compound, space group, case, lab value, method, result
Al2O3, R-3, -, -, DFT (PBEsol), unit cell dimension a 4.814 Å; unit-cell parameter c 13.45 Å
monoclinic IrPd2Ni5Si8, Pm, "Li on the Ni site (Li_Ni) (site 2 of 5), with 10% lithium", -, DFT (PBE), "unit cell dimension a 5.323 Å; length of lattice vector b 3.401 Å; unit-cell parameter c 11.81 Å; doped-site bond distance d_avg, averaged over the 10 nearest neighbours 2.572 Å; relative change in mean atomic volume 0.637 %"
rhombohedral PbCdTe2, R-3m, "Li on the Pb site (Li_Pb), 1 in every 7 substituted", -, DFT (PBE), "unit cell dimension a 4.455 Å; unit-cell parameter c 21.77 Å; doped-site bond distance d_avg, averaged over the 6 nearest neighbours 3.116 Å; relative change in mean atomic volume -2.120 %"
trigonal ordered AlP0.5Sb0.5, P3m1, -, -, DFT (PBEsol), unit cell dimension a 4.097 Å; unit-cell parameter c 6.766 Å
ferrite (Fe), -, -, "a = 2.867 Å (bcc, 298 K, X-ray diffraction), density = 7.9 g/cm³ (α bcc)", DFT (PBE), unit cell dimension a 2.833 Å; crystallographic density Dx 8.153 g/cc; average distance from each atom to its closest neighbor 2.454 Å; minimum atomic pair distance r_min 2.454 Å
monoclinic Sn2HfGeN4, Cm, "Sb on the Sn site (Sb_Sn) (site 1 of 2), with 12.5% antimony", -, DFT (PBEsol), "unit cell dimension a 9.386 Å; length of lattice vector b 5.796 Å; unit-cell parameter c 5.266 Å; doped-site bond distance d_avg, averaged over the 3 nearest neighbours 2.168 Å; relative change in mean atomic volume -0.692 %"
trigonal ordered GaSe0.25S0.75, P3m1, "Zn on the Ga site (Zn_Ga) (site 4 of 4), with 25% zinc", -, PBE+D3(BJ), "unit cell dimension a 3.703 Å; unit-cell parameter c 14.96 Å; doped-site bond distance d_avg, averaged over the 4 nearest neighbours 2.306 Å; relative change in mean atomic volume -0.037 %"
monoclinic ordered Si0.25Ge1.75Mo, Pm, "Al on the Ge site (Al_Ge) (site 6 of 7), with 14.3% aluminum", -, DFT (PBEsol), "unit cell dimension a 6.251 Å; length of lattice vector b 3.402 Å; unit-cell parameter c 8.631 Å; doped-site bond distance d_avg, averaged over the 8 nearest neighbours 2.606 Å; relative change in mean atomic volume 0.059 %"